First-principles data

Ti₃ZnB₄ [P-6m2] was studied in phonons alone in PBEsol, at 300 K, where its electron λ_mfp(300 K) equals 7.9 nm. Ca₄LaN₃ [R-3m] was studied in phonons alone in PBEsol, at 300 K, where its electron λ_mfp(300 K) equals 22.8 nm. Within phonons alone in PBEsol, at 300 K, LaCo₂NiB₂ [Cmmm] is found to have an electron λ_mfp(300 K) of 10.2 nm. Within phonons alone in PBEsol, at 300 K, Mg2Ti4C3O3 [P-3m1] is found to have an electron λ_mfp(300 K) of 11.6 nm. RaRh2Si2 [I4/mmm] was studied in phonons alone in PBEsol, at 300 K, where its electron λ_mfp(300 K) equals 15.5 nm. RbThAu₄ [P6/mmm] was studied in phonons alone in PBEsol, at 300 K, where its electron λ_mfp(300 K) equals 9.4 nm. Within phonons alone in PBEsol, at 300 K, LuPdGa2 [Cmcm] is found to have an electron λ_mfp(300 K) of 8.0 nm. ordered Mg₀.₅Zn₀.₅Ni₃N [Fm-3m] was studied in phonons alone in PBEsol, at 300 K, where its electron λ_mfp(300 K) equals 3.4 nm. Within phonons alone in PBEsol, at 300 K, LiMg2Pt2 [Immm] is found to have an electron λ_mfp(300 K) of 24.3 nm. Within phonons alone in PBEsol, at 300 K, LaYbIn₄ [P-6m2] is found to have an electron λ_mfp(300 K) of 4.6 nm. Within phonons alone in PBEsol, at 300 K, YAlC [Cmcm] is found to have an electron λ_mfp(300 K) of 20.3 nm. Within phonons alone in PBEsol, at 300 K, YZn₂Al [Fm-3m] is found to have an electron λ_mfp(300 K) of 9.7 nm. Within phonons alone in PBEsol, at 300 K, D019 Mg₃Sn is found to have an electron λ_mfp(300 K) of 7.3 nm. Within phonons alone in PBEsol, at 300 K, AlB2-type MgB₂ is found to have an electron λ_mfp(300 K) of 19.5 nm. Within phonons alone in PBEsol, at 300 K, ScIr2Al [Fm-3m] is found to have an electron λ_mfp(300 K) of 150.5 nm. Within phonons alone in PBEsol, at 300 K, MoSi2-type Ti₂Pd [I4/mmm] is found to have an electron λ_mfp(300 K) of 7.9 nm. TiP-type HfP was studied in phonons alone in PBEsol, at 300 K, where its electron λ_mfp(300 K) equals 12.1 nm. CrB-type CaSi was studied in phonons alone in PBEsol, at 300 K, where its electron λ_mfp(300 K) equals 8.6 nm. Within phonons alone in PBEsol, at 300 K, Pd₂B [Pnnm] is found to have an electron λ_mfp(300 K) of 11.7 nm. Within phonons alone in r2SCAN, at 300 K, Hf2TcIr [Fm-3m] is found to have an electron λ_mfp(300 K) of 55.0 nm. LaThB₂N₂ [Amm2] was studied in phonons alone in PBEsol, at 300 K, where its electron λ_mfp(300 K) equals 16.7 nm. TaMo [P4/nmm] was studied in phonons alone in PBEsol, at 300 K, where its electron λ_mfp(300 K) equals 14.7 nm. SrRhAl₄Si₂ [P4/mmm] was studied in phonons alone in PBEsol, at 300 K, where its electron λ_mfp(300 K) equals 12.5 nm. Within phonons alone in PBEsol, at 300 K, MgHfH4 [R-3m] is found to have an electron λ_mfp(300 K) of 13.1 nm.